NP3Sr4 (Cm, No. 8) / DFT (PBEsol) (remark: doubtful: the cell and its end members may not have kept one structure) / ΔE_mix vs. C2/m SrN and C2/m SrP 23.29 meV per atom